Calculated properties

[HSE06] La2AuIn8 (P4/mmm), Pt substituting for Au, 1 in 4: DOS near E_F (about ±0.4 eV) = 0.361 states/eV per atom
[r²SCAN] V5S4 (101) (I4/m), 11.8-Å-thick slab: average nearest-neighbor distance = 2.317 Å, geometric slab thickness excluding atomic radii = 10.66 Å, shortest interatomic distance = 2.207 Å
[MVS] NaAgZnCdIn2S6 (Pm): computed bandgap = 1.42 eV
[LDA] ordered K0.5Na0.5CdSb (11-20) (P-3m1), 4.8-Å-thick slab (remark: doubtful: it includes the strain energy of another functional's geometry): E_surf = 0.42 J m-2